rhombohedral KTlI2 [R3m, rhombohedral], uniaxial [11-20] strain of +4.5%, laterally clamped
functional: hybrid DFT (HSE06)
lowest optical phonon at the zone centre (negative if imaginary): 28.02 cm⁻¹